Computed values

[r2SCAN+rVV10] alpha-cristobalite SiO2 (101) surface carrying 4.9 × 10¹⁴ single silanols/cm², band of the O-H stretch of hydrogen-bonded OH bonded to Si (one mode per cell) at the reacting site before the step O-HfCl3* + MeNH2 → O-HfCl2(NHMe)* + HCl (earlier: HfCl4 binds at O-H and loses Cl as HCl), slab model with a cell area of 1.6 nm² (remark: such values missed their lab check in r2SCAN+rVV10; rough for a hydrogen-bonded group): Morse-estimated fundamental ν01 = 3417 cm^-1